First-principles data

Within DFT (r2SCAN), a (110) slab of CCr$_{3}$N in Cmcm (10.5 Å thick film) is found to have an E$_{surf}$ of 2.7 J m-2.
A (11-20) slab of BaCuGeSr in R3m (6.5 Å thick film) was studied in r²SCAN+rVV10, where its E$_{surf}$ equals 0.7 J m-2.
The (100) surface of Mn2Pd6Ag in C2/m (8.2 Å film) was studied in WC (remark: not the ground state; doubtful: it includes the strain energy of another functional's geometry), where its E$_{surf}$ equals 2.0 J m-2.
Within HISS, the (100) surface of CrFe2Pd8 in C2/m (13.2 Å film) (remark: not the ground state; doubtful: it includes the strain energy of another functional's geometry) is found to have an E$_{surf}$ of 1.6 J m-2.
The (010) surface of Sr2PdAuIn4 in Amm2 (6.8 Å film) was studied in hybrid DFT (HSE06) (remark: doubtful: it includes the strain energy of another functional's geometry), where its E$_{surf}$ equals 0.8 J m-2.
The (100) surface of Ti3Ru4Al in I4/mmm (10.7 Å film) was studied in SOGGA (remark: doubtful: it includes the strain energy of another functional's geometry), where its E$_{surf}$ equals 3.0 J m-2.
A (001) slab of orthorhombic bismuth manganese trioxide (5.4 Å thick film) was studied in hybrid DFT (HSE06) (remark: doubtful: it includes the strain energy of another functional's geometry), where its E$_{surf}$ equals 0.2 J m-2.
A (110) slab of Co$_{5}$Ga$_{4}$Mn in P4/mmm (4.0 Å thick film) was studied in DFT (r2SCAN) (remark: doubtful), where its E$_{surf}$ equals 1.6 J m-2.